First-principles data

| crystal | symmetry | system | theory | remark | result |
|---|---|---|---|---|---|
| β-SiC | - | Zn-for-Si substitution, net spin 2 μB at charge 0 and 1 μB at charge -1 | r2SCAN + one-dimensional multiphonon theory with HSE06 coupling | the carrier changes its orbital on the way; from an extrapolated curve; other routes probably dominate; such values missed their lab check badly, and real capture can be far faster | direct multiphonon-emission cross section for valence-band hole capture at 300 K, q = -1 1.5e-15 cm² |
| alpha-cristobalite SiO$_{2}$ (101) surface carrying 4.9 × 10¹⁴ single silanols/cm² | - | band of the rock of CH3 bonded to C (mixed with the C-C stretch of CH3 bonded to C; the 2nd highest in wavenumber of 3 such; one mode per cell) at the reacting site after the step O-H* + SiMe3(OEt) → O-SiMe2(OEt)* + CH4, 1.6 nm² cell | r2SCAN+rVV10 | not checked against measurements; the product may have lower forms | infrared band strength per cell for out-of-plane polarisation 3.2 km/mol |
| F–Si(100)(2×1) with one Si–F bond per dimer atom | - | Ti atom (bonded to 4 N, and to F of the surface) of intact adsorbed Ti(NMe2)4, coverage 0.85 per nm² | HSE06 ΔSCF on r2SCAN+rVV10 geometries | not checked against measurements; partly dissociated, with a bond stretched by over 18%; at best metastable, as a reacted form is lower; less sure for a transition metal in a compound | core-level Ti 2p3/2 binding-energy shift (relative to Ti bonded to 4 N in gaseous Ti(NMe2)4) 1.33 eV |
| extra Ti atom in organosilicate glass (SiCOH) with one methyl group to each Si | - | charge 0, mean over cells | HSE06 on r2SCAN geometries | not checked against measurements; the glass is a bond-switching model; a saddle is unconfirmed; an electronic state is unsure; a lower path may be missing; charge or spin leaves the guest in some cells | barrier for 10 Å migration out of its deepest site 4.18 eV |
| epitaxial Al$_{0.25}$Ga$_{0.75}$N on GaN(0001) with no misfit strain relaxation | - | Ga atom (bonded to 4 N at 1.93 to 1.96 Å; 2.4 Å from the defect's centre; 3.5 Å into the GaN from the interface at the Ga face (0001) of GaN) at interstitial H (charge +1; 5.0 Å into the GaN from the interface at the Ga face (0001) of GaN) in a stack | HSE06 | one small model of the interface; the alloy is an ordered stand-in | ground-state IAO charge of Ga 0.87 e |
| potassium interstitial in amorphous Ni$_{60}$Nb$_{40}$ | - | relaxed from the largest voids, mean over sites | r2SCAN | a learned potential made the glass | q$_{Bader}$(K) at the lowest-barrier saddle point 0.49 e; V$_{Bader}$(K) at the lowest-barrier saddle point 13.3 Å3; K magnetic moment at the saddle point of the easiest hop 0 μB; nearest-neighbour distance of K at the saddle point of the lowest-barrier hop 2.46 Å |
| wurtzite ZnO | P6$_{3}$mc | complex of a Li-for-Zn substitution and a Si-for-Zn substitution, charge +1, Cs symmetry | PBEsol at r2SCAN's lattice | further local modes may be missing | average Si–O bond length over 4 bonds to the defect Si 1.673 Å; average Li–O bond length over 3 bonds to the defect Li 1.936 Å |
| amorphous In-Ga-Zn-O (In:Ga:Zn = 1:2:1) | - | In atom (bonded to 5 O and 1 H; to 5 O without the defect; 2.07 Å from the defect) at interstitial H (charge -1; as H on metal; nearest metals Ga at 1.7 Å, In at 2.1 Å, Zn at 3.5 Å, Ga at 3.6 Å and Ga at 3.8 Å) | r2SCAN | not checked against measurements; a learned potential made the glass; usually not the lowest form at this charge; includes a lasting rearrangement of the glass; without the cell's charged background, about 0.2 eV higher per unit of positive charge; with the core hole its sign may differ | ΔE$_{B}$(In 1s, initial state) with respect to the pristine-film In average 0.22 eV; In 1s binding energy shift in the initial-state approximation, relative to the same atom without the defect 0.48 eV |